Calculated properties

Task: estimate the r2SCAN-D4//ωB97X-D3(BJ) result for gaseous IrO(EtCp)(CO) (remark: strong spin-orbit coupling is left out).
Answer: triplet energy relative to the singlet state 33.2 kJ mol⁻¹

Task: estimate the PBE0-D3(BJ)//ωB97X-D3(BJ) result for gaseous MoCpBr(CO)2.
Answer: triplet energy relative to the singlet state 7.2 kJ mol⁻¹

Q: What does PBE0-D3(BJ)//ωB97X-D3(BJ) give for gaseous Ni(SiClF2)Cl?
A: The triplet energy relative to the singlet state is 5.6 kJ mol⁻¹.

Q: What does r2SCAN-D4//ωB97X-D3(BJ) give for gaseous Ni(SiHCl2)Cl?
A: The triplet energy relative to the singlet state is 43.9 kJ mol⁻¹.